LuPo (Fm-3m), La substituting for Lu, 1 in 16 / r²SCAN+D3(BJ) / ΔE_sub: -1.27 eV
ZnAs2 (P21/c), Au substituting for Zn (site 1 of 2), 1 in 16 / SevenNet-0+D3(BJ) (machine-learned potential) / ΔE_sub: 0.21 eV